With r²SCAN, we obtain for an O atom (bonded to 1 Ga and 2 Zn; 3.23 Å from the defect) at interstitial H (charge -1; as a hydroxyl; nearest metals Ga at 2.4 Å, Ga at 2.5 Å, Ga at 2.6 Å, Ga at 2.8 Å and Zn at 3.0 Å) in non-crystalline Ga-Zn oxide of metal composition Ga:Zn = 2:1 (remark: not checked against measurements; a learned potential made the glass; metals trap two of the electrons; includes a lasting rearrangement of the glass; without the cell's charged background, about 0.2 eV higher per unit of positive charge; with the core hole its sign may differ) an initial-state O 1s core-level shift (CLS) from the mean O binding energy in the defect-free film of -1.33 eV and an O 1s binding energy shift in the initial-state approximation, relative to the same atom without the defect of 0.05 eV.
With DD-PBE0 on HSE06 geometries, we obtain for a defect pair of zirconium at the hafnium position and carbon at the oxygen position in baddeleyite-type HfO$_{2}$ (charge +1, spin 1/2, on the O site with 3 Hf at a mean 2.08 Å, about C1 symmetry, nucleus: Zr with 6 O at 2.08 to 2.22 Å and 1 C at 2.14 Å, part of the defect, 2.14 Å from the atom with the most spin) (remark: the isotropic part is numerically unsure by about 3 MHz; the isotropic part lacks core polarization) a ⁹¹Zr isotropic hyperfine coupling constant of -3.11 MHz.
Calculations on initially bare Si(111), with adatoms and rest atoms (2×2), after adsorbing 10.4 Br per nm² (1.53 nm² cell) with r2SCAN+rVV10 (remark: a rebuilt layer, which a real surface needn't reach) yield a mean Bader charge of added Br bonded to 1 Si of -0.67 e and a mean Br-Si bond distance for added Br coordinated to 1 Si of 2.224 Å.
Calculations on an O atom (bonded to 3 In and 1 Zn; 2.83 Å from the defect) at an O vacancy holding one H (charge +1; as H on metal; the missing O was bonded to 3 In; nearest metals In at 2.0 Å, In at 2.3 Å, In at 3.4 Å, In at 3.6 Å and In at 3.8 Å) in non-crystalline In-Zn oxide of metal composition In:Zn = 2:1 with r²SCAN (remark: such values missed their lab check; a learned potential made the glass; the sign means little, as η is near 1) yield a ¹⁷O NMR quadrupolar coupling parameter C_Q of 2.39 MHz and a η$_{Q}$ of 0.94.